DFT results

Compound & Space group & System & Functional & Remark & Substitutional energy [eV] \\
\hline
Hf₅Si₃ & P3̄1m & substitutional Ba impurity at the Hf site (15-fold site), 1 out of 30 & SevenNet-0 (machine-learned potential) & - & 3.35 \\
Li₂TlI₃ & P4̄m2 & substitutional Cd impurity at the Tl site, 1 out of 4 & PET-OMat-S (machine-learned potential) & - & 1.52 \\
Sn₃Ge₂Si₇ & Pm & substitutional Al impurity at the Ge site (next to 2 Si and 2 Sn), 1 out of 4 & HSE06 & doubtful: it includes the strain energy of another functional's geometry & 0.57 \\
ZrSnPtS₆ & P3m1 & substitutional In impurity at the Zr site, 1 out of 4 & rVV10 & - & 4.36 \\
La₂MoO₆ & I4₁/acd & substitutional vanadium impurity at the Mo site, 1 out of 4 & r²SCAN & - & 0.85 \\
BeZn₃Se₄ & I4̄2m & substitutional B impurity at the Be site, 1 out of 4 & PBEsol & - & 3.38 \\
α-MoB₂ & P6/mmm & substitutional Al impurity at the Mo site, 1 out of 8 & LDA & doubtful: it includes the strain energy of another functional's geometry & 0.76 \\
CaAuAs & P31m & substitutional Si impurity at the As site (next to 3 Au and 6 Ca), 1 out of 9 & r²SCAN & - & 0.91 \\
ZrSn₂S₆ & P3̄1m & substitutional As impurity at the S site, 1 out of 18 & MACE-MPA-0+D3(BJ) (machine-learned potential) & - & 1.78 \\
InSiTe₃ & P3̄1m & substitutional B impurity at the Si site, 1 out of 6 & r2SCAN+rVV10 & doubtful & 1.03 \\
Y3Ag2Al7 & C2/m & Pb substituting for Al (6-fold site), 1 in 21 & GAM & doubtful: it includes the strain energy of another functional's geometry & 1.91 \\
BaCdOSe & P6₃mc & substitutional In impurity at the Cd site, 1 out of 8 & PBEsol & - & 0.68 \\
ZnGeO₃ & Pnma & substitutional Pb impurity at the Ge site, 1 out of 8 & r2SCAN+rVV10+SOC & - & 3.72 \\
Nb3B2 & P4/mbm & Mg substituting for Nb (12-fold site), 1 in 18 & SevenNet-0 (machine-learned potential) & - & 1.08 \\
Y₆AsN₂S₂ & C2/m & substitutional Ti impurity at the Y site (site 1 of 2), 1 out of 24 & PBEsol & - & 1.44 \\
CaPd6Bi & P4/mmm & Eu substituting for Ca, 1 in 4 & HSE06 & - & 0.28 \\